First-principles data

[r2SCAN meta-GGA] Mg14ZrAl (Amm2), Pb substituting for Mg (site 5 of 7), 1 in 28: substitutional energy = -0.22 eV